Simulation summary

Crystal  System  Theory  Remark  Result
SiMe3(NEt2) adsorbed on dried amorphous SiO2, with strained, exposed Si and 1.4 free OH per nm²  coverage 0.69 per nm², intact  HSE06-D3//r²SCAN+rVV10  the same calculation in r2SCAN+rVV10 missed its lab check; one small patch, and a learned potential made the glass; the surface is metastable, as it has a lower form  adsorption energy, defined as E(adsorbate/surface) − E(surface) − E(free adsorbate) -1.67 eV
CH<sub>3</sub>CH(CH<sub>3</sub>)NH<sub>2</sub> on Al/Ni-terminated NiAl(110)  -  RPBE//rev-vdW-DF2  the same calculation in rev-vdW-DF2 missed its lab check  energy of adsorption (negative = exothermic) -0.41 eV; formation energy relative to CH<sub>4</sub>(g), NH<sub>3</sub>(g) and H<sub>2</sub>(g) 2.15 eV
SiMe3(OH) adsorbed on bare Rh(111)  adsorbed as the whole molecule, 1.01 per square nanometre  vdW-DF2  the same calculation in r2SCAN+rVV10 missed its lab check  adsorption energy, defined as E(adsorbate/surface) − E(surface) − E(free adsorbate) -0.65 eV
SiPh(OMe)3 adsorbed on Si(100)-(2×1), with one H on each dimer atom  adsorbed as the whole molecule, 0.42 per square nanometre  rev-vdW-DF2//r²SCAN+rVV10  not checked against measurements  adsorption energy, defined as E(adsorbate/surface) − E(surface) − E(free adsorbate) -0.52 eV
H<sub>2</sub>O adsorbed on freestanding monolayer h-BN  adsorbed as the whole molecule, 0.74 per square nanometre  RPA+rSE@PBEsol//r²SCAN+rVV10  not checked against measurements  adsorption energy, defined as E(adsorbate/surface) − E(surface) − E(free adsorbate) -0.12 eV
InEt3 adsorbed on hydroxylated wurtzite ZnO(10-10), with 3.0 terminal OH, 3.0 bridging OH and 3.0 H2O per nm²  adsorbed as the whole molecule, 0.75 per square nanometre  ωB97M-V//r²SCAN+rVV10  not checked against measurements  adsorption energy, defined as E(adsorbate/surface) − E(surface) − E(free adsorbate) -1.28 eV
SiBr<sub>3</sub>CH<sub>3</sub> on Si-terminated C54-TiSi<sub>2</sub>(111)  -  r²SCAN+rVV10//rev-vdW-DF2  the same calculation in rev-vdW-DF2 missed its lab check  energy of adsorption (negative = exothermic) -0.48 eV; E<sub>f</sub> (vs. CH<sub>4</sub>(g), SiH<sub>4</sub>(g), HBr(g), H<sub>2</sub>(g)) -2.83 eV
aniline adsorbed on amorphous Si3N4 with 4.3 NH2 and 4.3 NH per nm²  adsorbed as the whole molecule, 0.86 per square nanometre  RPA@PBEsol//r²SCAN+rVV10  not checked against measurements; one small patch, and a learned potential made the glass; the surface is metastable, as it has a lower form  adsorption energy, defined as E(adsorbate/surface) − E(surface) − E(free adsorbate) -0.68 eV
MoOCl<sub>4</sub> adsorbed on TiN(111) terminated by a complete O layer on the sites of the next N layer  adsorbed as the whole molecule, 1.08 per square nanometre  vdW-DF2  not checked against measurements; an idealized termination; a bond of the surface opens  adsorption energy, defined as E(adsorbate/surface) − E(surface) − E(free adsorbate) -2.24 eV
CH<sub>4</sub> on I-precovered Ir(111) (5.8 I/nm²)  slab area 1.03 × 10⁻¹⁴ cm² per cell  rev-vdW-DF2  this method missed its lab check on clean surfaces  energy of adsorption (negative = exothermic) -0.23 eV; shift in adsorption energy vs. the clean surface (positive if weaker) -0.10 eV
Zr(NMe2)4 adsorbed on bare Ru(0001)  adsorbed as the whole molecule, 0.99 per square nanometre  vdW-DF2  the same calculation in r2SCAN+rVV10 missed its lab check  adsorption energy, defined as E(adsorbate/surface) − E(surface) − E(free adsorbate) -1.94 eV
SiH<sub>4</sub>(ads) on the mixed Sc–Si termination of ScSi(010) (unit cell edges c < a < b)  -  r²SCAN+rVV10//rev-vdW-DF2  the same calculation in rev-vdW-DF2 missed its lab check  energy of adsorption (negative = exothermic) -1.17 eV
B<sub>2</sub>H<sub>6</sub> on the hydroxylated (-111) facet of monoclinic-phase HfO<sub>2</sub> bearing both terminal (2.3 nm⁻²) and bridging (2.3 nm⁻²) OH  adsorbed as the whole molecule, 0.76 per square nanometre  ωB97M-V//r²SCAN+rVV10  not checked against measurements; at best metastable, as a reacted form is lower in r2SCAN+rVV10  adsorption energy, defined as E(adsorbate/surface) − E(surface) − E(free adsorbate) -0.58 eV
Zr(NEtMe)4 adsorbed on amorphous Al2O3 with 7.2 OH per nm²  adsorbed as the whole molecule, 0.45 per square nanometre  rev-vdW-DF2//r²SCAN+rVV10  not checked against measurements; one small patch, and a learned potential made the glass; the surface is metastable, as it has a lower form; at best metastable, as a reacted form is lower in r2SCAN+rVV10; a bond of the surface opens  adsorption energy, defined as E(adsorbate/surface) − E(surface) − E(free adsorbate) -1.57 eV
MeNH2 adsorbed on bare Mo(110)  coverage 0.89 per nm², intact  RPBE  the same calculation in r2SCAN+rVV10 missed its lab check  adsorption energy, defined as E(adsorbate/surface) − E(surface) − E(free adsorbate) -0.68 eV
(benzene)(1,3-cyclohexadiene)ruthenium adsorbed on hydroxylated anatase TiO2(001), with 4.7 terminal OH per nm²  adsorbed as the whole molecule, 0.78 per square nanometre  r²SCAN+rVV10  not checked against measurements; the real surface's reconstruction is left out  adsorption energy, defined as E(adsorbate/surface) − E(surface) − E(free adsorbate) -0.86 eV
NH<sub>3</sub> on Cl-terminated Ge(111), all top-layer Ge dangling bonds capped by Cl  adsorbed as the whole molecule, 0.80 per square nanometre  RPBE-D3//r²SCAN+rVV10  not checked against measurements  adsorption energy, defined as E(adsorbate/surface) − E(surface) − E(free adsorbate) -0.14 eV
HCN adsorbed on Si-terminated CoSi2(111)  -  r²SCAN+rVV10//rev-vdW-DF2  the same calculation in rev-vdW-DF2 missed its lab check  energy of adsorption (negative = exothermic) -1.62 eV; formation energy relative to CH<sub>4</sub>(g), NH<sub>3</sub>(g) and H<sub>2</sub>(g) 1.96 eV
SiH<sub>2</sub>Cl<sub>2</sub> on a free-standing WSe<sub>2</sub> monolayer  adsorbed as the whole molecule, 0.66 per square nanometre  RPBE-D3//r²SCAN+rVV10  not checked against measurements  adsorption energy, defined as E(adsorbate/surface) − E(surface) − E(free adsorbate) -0.39 eV
PH<sub>3</sub>/t-MoSi<sub>2</sub>(112) (Si-terminated)  -  rev-vdW-DF2  this method missed its lab check  energy of adsorption (negative = exothermic) -0.61 eV
atomic O adsorbed on hydroxylated MgO(111), with 13.1 bridging OH per nm²  θ = 1.09 nm⁻²  HSE06-D3//r²SCAN+rVV10  not checked against measurements; at best metastable, as a reacted form is lower in r2SCAN+rVV10  adsorption energy, defined as E(adsorbate/surface) − E(surface) − E(free adsorbate) -0.81 eV; adsorption energy E<sub>ads</sub>, with ½ E(O<sub>2</sub>) as the adsorbate reference 1.91 eV
F* on Si-terminated NiSi<sub>2</sub>(111) (* = surface-bound atom)  -  RPBE//rev-vdW-DF2  the same calculation in rev-vdW-DF2 missed its lab check  energy of adsorption (negative = exothermic) -5.01 eV; energy of formation from HF(g) and H<sub>2</sub>(g) -1.33 eV
H* on a-Ta<sub>2</sub>O<sub>5</sub>, OH density 4.7 nm⁻²  θ = 0.79 nm⁻²  rev-vdW-DF2//r²SCAN+rVV10  not checked against measurements; one small patch, and a learned potential made the glass; the surface is metastable, as it has a lower form  adsorption energy, defined as E(adsorbate/surface) − E(surface) − E(free adsorbate) -1.71 eV; adsorption energy E<sub>ads</sub>, with ½ E(H<sub>2</sub>) as the adsorbate reference 0.72 eV
H<sub>2</sub>S-adsorbed hydroxylated bixbyite Y<sub>2</sub>O<sub>3</sub> (111) surface, 3.1 bridging OH groups/nm²  adsorbed as the whole molecule, 0.52 per square nanometre  RPA+rSE@PBEsol//r²SCAN+rVV10  not checked against measurements; at best metastable, as a reacted form is lower in r2SCAN+rVV10  adsorption energy, defined as E(adsorbate/surface) − E(surface) − E(free adsorbate) -0.55 eV